Computed values

Sc₃Co₂Zn (P4/mmm, no. 123) | MACE-MPA-0 (machine-learned potential) | mean atomic volume: 16.5 Å3/atom
(100) BaPdP surface (I4₁md, no. 109), 8.7 Å thick film | HSE12 | DOS within ~0.2 eV of EF: 0.458 states/eV per atom